[PBE] ZnHgTe2 in P-4m2: Voigt–Reuss–Hill shear modulus = 16.27 GPa, Young's modulus (Voigt–Reuss–Hill average) = 42.72 GPa, highest phonon frequency at q = 0 for the cell used in the calculation = 157.9 cm^-1, Poisson's ratio from the Hill-averaged bulk and shear moduli = 0.313, longitudinal wave velocity of the polycrystalline aggregate = 3.020 km s⁻¹, transverse wave speed cT in a polycrystalline solid = 1.576 km s⁻¹
[MACE-MPA-0 (machine-learned potential)] HfZr3N4 in I4/mmm: Voigt–Reuss–Hill shear modulus = 126.4 GPa, Young's modulus (Voigt–Reuss–Hill average) = 326.0 GPa, C11 = 493.4 GPa, C12 = 139.5 GPa, C13 = 139.5 GPa, C33 = 496.7 GPa